DFT results

Al2GaN3 (space group P4/nmm), -1.2% isotropic strain within the (110) plane / PET-OMat-S+D3(BJ) (machine-learned potential) / mean lattice thermal conductivity at 300 K: 24.38 W/(m K) / lattice thermal conductivity across the c axis at 300 K: 26.05 W/(m K) / lattice thermal conductivity along the c axis at 300 K: 21.04 W/(m K) / mean lattice thermal conductivity at 300 K with a single isotope of each element: 24.53 W/(m K)